Calculated properties

DFT-LDA gives substitutional oxygen on the sulfur site in 2H-tantalum disulphide (space group P63/mmc) (sublattice concentration 1/16) (remark: doubtful: the cells may differ in a second way, such as a distortion that only some of them made, so their differences needn't come from the stated change) a mean density of states in a window of roughly ±0.4 eV centred on EF of 0.620 states/eV per atom.
HSE06 hybrid DFT predicts that substitutional boron on the carbon site (site 1 of 2) in V4GaC3 (space group P63/mmc) (16.7% B doping) has a mean density of states in a window of roughly ±0.4 eV centred on EF of 0.286 states/eV per atom.
r2SCAN meta-GGA gives substitutional gallium on the palladium site in B2 PdAl (sublattice concentration 1/16) a mean density of states in a window of roughly ±0.4 eV centred on EF of 0.286 states/eV per atom.
r2SCAN+rVV10 gives Fe substituting for Co in SrCo2Ga3 (space group Cmcm) (1 in 8) (remark: doubtful: it includes the strain energy of another functional's geometry) a substitution energy E_sub of -0.5 eV.